Calculated properties

TM gives AuCu2GaTe4 [I-42m] a density of states within about 0.4 eV of the Fermi level of 0.538 states/eV per atom.
PBEsol predicts that the (100) surface of Zr3TiN4 [I4/mmm] (6.7 Å film) has a surface energy of 1.53 J/m2.
optPBE-vdW predicts that the (110) surface of FePd4 [I4/m] (4.3 Å film) has a density of states within about 0.2 eV of the Fermi level of 1.229 states/eV per atom, a spin polarisation near the Fermi level of -57.09 % and a largest spin moment on one atom of 3.269 μB.
r2SCAN+rVV10 gives a (110)-oriented MgSc2Fe surface [P4/mmm] (4.4 Å thin film) (remark: doubtful: the cells may be in different spin or electronic states, so their differences needn't come from the stated change) a surface energy of 1.32 J/m2.
PBEsol gives TaMoCo5Pt [Amm2] a density of states within about 0.4 eV of the Fermi level of 0.870 states/eV per atom, a spin polarisation near the Fermi level of -6.90 % and a largest spin moment on one atom of 0.488 μB.
PBEsol gives a (100)-oriented Hf2Ni2Sn surface [P42/mnm] (7.0 Å thin film) a density of states within about 0.4 eV of the Fermi level of 0.727 states/eV per atom.
HSE06 gives V_Zr^0 (site 2 of 2) in Pb3Zr2TiO9 [P3m1] (supercell size: 30 atoms, reference: pure elements) (remark: doubtful: it includes the strain energy of another functional's geometry) a defect formation energy of 16.15 eV.
PET-OMat-S (machine-learned potential) predicts that Sc4C2SbAs [Amm2] has a volume of 17.3 Å³/atom.
r²SCAN predicts that Rh21Ni2Pt [Immm] has a density of 12.59 g/cm³, a mean distance to the nearest neighbour of 2.655 Å, a lattice constant a of 5.365 Å, a lattice constant b of 7.567 Å, a lattice constant c of 16.08 Å and a mean distance from Pt to its 12 nearest neighbours of 2.708 Å.
LDA predicts that CsRbLiSb [P21/m] (remark: doubtful: it includes the strain energy of another functional's geometry) has an energy of mixing from Cs2LiSb and Rb2LiSb in the Cmcm structure of -1.49 meV/atom.
MS1 gives V_Ba^0 (4-fold site) in Ba8Pt5 [Amm2] (26-atom supercell) a density of states within about 0.4 eV of the Fermi level of 0.611 states/eV per atom.
r²SCAN predicts that a (010)-oriented SrMg2CrN4 surface [Pmn21] (11.2 Å thin film) has a surface energy of 1.15 J/m2.
r²SCAN predicts that W_Nb in Nb4BSi [P4/mcc] (on 1 of 16 sublattice sites) (remark: doubtful: the cells may differ in a second way, such as a distortion that only some of them made, so their differences needn't come from the stated change) has a density of states within about 0.4 eV of the Fermi level of 0.461 states/eV per atom.
HSE06 predicts that a (100)-oriented BaInP surface [Pnma] (7.6 Å thin film) has a work function of 3.23 eV.
r²SCAN predicts that a neutral Be-on-As antisite (8-fold site) in RbBe4As3 [P4/mmm] (64-atom cell) has a mean outward shift of the defect site's first shell of neighbours of -0.220 Å and a largest shift of a host atom of 0.220 Å.
r²SCAN predicts that O_i^0 in Ti7Co6 [R-3m] (52-atom supercell) has a density of states within about 0.4 eV of the Fermi level of 1.008 states/eV per atom.
r2SCAN+D3(BJ) predicts that Ca3Cu2O4Br2 [I4/mmm] has a density of states within about 0.4 eV of the Fermi level of 0.135 states/eV per atom.
r²SCAN predicts that ZrNb4Mn5 [P4/mmm] has an energy of formation of 0.02 eV/atom.
PBEsol gives a (100)-oriented Sc5AsTe5 surface [C2/m] (6.0 Å thin film) a theoretical band gap of 0.00 eV.
BLYP predicts that a (110)-oriented HfPd2Au surface [P4/mmm] (12.1 Å thin film) (remark: doubtful: it includes the strain energy of another functional's geometry) has a surface energy of 0.74 J/m2.
vdW-DF3-opt1 gives Pd2AuTe6 [P-31m] a density of states within about 0.2 eV of the Fermi level of 0.551 states/eV per atom.
rev-vdW-DF2 predicts that V_Ta^0 in Ta2W5Mo [Pbam] (32-atom supercell) has a density of states within about 0.4 eV of the Fermi level of 0.578 states/eV per atom.
OFR2 gives Zr_Ta in Ta4Mo5 [I4/mmm] (on 1 of 12 sublattice sites) a density of states within about 0.4 eV of the Fermi level of 0.712 states/eV per atom.
r2SCAN+D4 gives AuAlClBr3 [P1] a hole mass (harmonic mean over directions) of 0.977 m_e.
HSE06 gives a (010)-oriented Rb2HOBr surface [P21/m] (6.6 Å thin film) a distance between the film's outermost nuclei of 5.482 Å and a shortest distance between two atoms of 0.957 Å.
PBEsol+SOC gives a (100)-oriented PrCu2Ge2 surface [I4/mmm] (4.1 Å thin film) a surface energy of 1.43 J/m2.
r2SCAN+rVV10 predicts that an atomically thin sheet of PbCN2 [Pnma] (layer count 2) has a cleavage energy of 0.43 J/m2.
PBEsol predicts that SrAuP [I41md] has a lowest optical phonon at the zone centre (negative if imaginary) of 59.13 cm⁻¹.
PBEsol predicts that a (100)-oriented EuRh2Ge2 surface [I4/mmm] (8.2 Å thin film) has a net moment of 1.37 μB/atom.
r2SCAN+rVV10 gives W_Ti in ZrTiSe4 [P2/m] (on 1 of 4 sublattice sites) a lattice constant a of 6.135 Å, a lattice constant b of 3.635 Å, a lattice constant c of 6.313 Å, a mean distance from the doped site to its 6 nearest neighbours of 2.563 Å and a change in volume per atom of -1.565 %.
GAM predicts that V_Rh^0 (12-fold site) in YRh3P [I4mm] (25-atom supercell) (remark: doubtful: the average over energy may be far from the value at the Fermi level itself, and can even change the other way) has a density of states within about 0.4 eV of the Fermi level of 0.605 states/eV per atom.
LDA predicts that V_C^0 (next to 6 Hf) in Hf3ZrC2N2 [R3m] (supercell size: 32 atoms, reference: pure elements) (remark: doubtful: it includes the strain energy of another functional's geometry) has a defect formation energy of 2.15 eV.